Computed values

Hg2BiI (space group P3m1) by DFT-PBE -> D(E) averaged from about 0.2 eV below to about 0.2 eV above EF 0.429 states/eV per atom, average vF 6.147 10⁵ m/s